Ir3O4 (Fd-3m), lattice parameters set to Co3O4 values; DFT-PBE; ⟨dNN⟩ 1.919 angstrom; mean distance between the Ir site and its first-shell neighbors 1.930 angstrom